1. TiNb4CN4 in P3m1: DFT (PBEsol) bulk modulus 312 GPa
2. Sc2NiGa in P4/mmm: DFT (PBEsol) bulk modulus 101 GPa